{"formula": "B4PAsSb2", "sg": "R3m, rhombohedral", "xc": "PBEsol", "ΔHf [eV per atom]": 0.2}
{"formula": "MgBe2Te3", "sg": "Cc", "xc": "PET-OMAD-S (machine-learned potential)", "ΔHf [eV per atom]": -0.5}
{"formula": "Ag7Sn", "sg": "Fm-3m", "xc": "r²SCAN+SOC", "mean atomic volume [Å3/atom]": 18}
{"formula": "Al2CuAsS2", "sg": "I-4m2, tetragonal", "xc": "N12", "remark": "doubtful", "ε∞ (isotropic average)": 6.842, "long-wavelength refractive index n∞ averaged over polarisation directions": 2.616}
{"formula": "Sn3Si6C", "sg": "Imm2", "case": "at 2 GPa", "xc": "PBEsol", "mean atomic volume [Å3/atom]": 21}
{"formula": "Au2GeSSe2", "sg": "Cmc21, orthorhombic", "xc": "PET-OMat-S (machine-learned potential)", "remark": "doubtful: it relaxed to a cell whose proportions differ from the given one's by over 8%; without LO-TO splitting", "ω_max(Γ) [cm-1]": 359}
{"formula": "ZnAgZr4", "sg": "P4/mmm, tetragonal", "xc": "r²SCAN", "mean atomic volume [Å3/atom]": 21}
{"formula": "HgZnMgCl6", "sg": "Cm, monoclinic", "xc": "r²SCAN+rVV10", "remark": "doubtful: it includes the strain energy of another functional's geometry", "ΔHf [eV per atom]": -1.4}
{"formula": "Zn3CdS3Se", "sg": "R3m, rhombohedral", "case": "+3% shear strain between [0001] and [11-20]", "xc": "PET-MAD-S 1.6 (machine-learned potential)", "ΔE vs. the undeformed cell [meV atom⁻¹]": 1.205, "shearing stress (τ) [GPa]": 0.622}
{"formula": "ZnCdBe2Te4", "sg": "I-4, tetragonal", "xc": "PET-OMAD-S (machine-learned potential)", "mean atomic volume [Å3/atom]": 26}
{"formula": "CSe2", "sg": "Cmce, orthorhombic", "case": "at 3 GPa", "xc": "HSE06+D3", "remark": "doubtful: two programs disagree under rVV10", "min. optical phonon freq. at Γ (imag. as negative) [cm-1]": 42.71}
{"formula": "Pt2RhSc", "sg": "P4/mmm, tetragonal", "case": "+2% uniaxial strain along [100], other dimensions held", "xc": "PET-OMat-S (machine-learned potential)", "remark": "without LO-TO splitting", "ω_max(Γ) [cm-1]": 222}
{"formula": "HfZr2TiO8", "sg": "I-42m", "case": "+2% biaxial strain in the (001) plane", "xc": "TASK", "calculated min. direct gap [eV]": 4.454}
{"formula": "VF3", "sg": "Pm-3m, cubic", "xc": "r²SCAN+rVV10", "D(E) averaged from about 0.2 eV below to about 0.2 eV above EF [states/eV per atom]": 0.740, "avg. Fermi velocity vF [10⁵ m/s]": 1.915, "spin polarization near the Fermi level [%]": 100, "largest local magnetic moment (spin contribution) [μ_B]": 1.655}
{"formula": "MoZrS4", "sg": "Pm, monoclinic", "case": "+3% biaxial strain in the (001) plane, other dimensions held", "xc": "HSE06+D3(BJ)", "calculated band gap [eV]": 0.0}
{"formula": "Zn2Hg2S3Se", "sg": "R3m, rhombohedral", "xc": "PBEsol", "incompressibility [GPa]": 64}
{"formula": "AgCuSc", "sg": "I4mm, tetragonal", "xc": "PET-OMat-S (machine-learned potential)", "ΔHf [eV per atom]": -0.3}
{"formula": "YPd2Al3", "sg": "P6/mmm", "xc": "HSE06", "remark": "without LO-TO splitting", "ω_max(Γ) [cm-1]": 444}
{"formula": "CoB", "sg": "Cmcm, orthorhombic", "xc": "PBEsol", "electron-phonon coupling strength λ": 0.187, "conduction-electron mean free path at 300 K [nm]": 12.34}
{"formula": "GaAgSr2", "sg": "P4/mmm, tetragonal", "xc": "LDA", "mean atomic volume [Å3/atom]": 27}
{"formula": "PtLiCsF6", "sg": "P312, trigonal", "xc": "SevenNet-0 (machine-learned potential)", "elastic stiffness c44 [GPa]": 12.06, "polycrystalline Poisson's ratio ν (Hill average)": 0.318, "polycrystalline longitudinal sound velocity [km/s]": 2.953, "polycrystalline shear wave velocity [km/s]": 1.526, "Debye temperature from elastic constants [K]": 192.6}
{"formula": "InIr2Y2", "sg": "Immm, orthorhombic", "case": "-1.5% biaxial strain in the (100) plane", "xc": "PET-OMAD-S (machine-learned potential)", "min. optical phonon freq. at Γ (imag. as negative) [cm-1]": 87.50}
{"formula": "HgAg2SiS3Te", "sg": "Cm, monoclinic", "xc": "HSE06", "ΔHf [eV per atom]": -0.4}
{"formula": "B2 VFe", "case": "-3% biaxial strain in the (001) plane", "xc": "PBEsol", "min. optical phonon freq. at Γ (imag. as negative) [cm-1]": 213.0}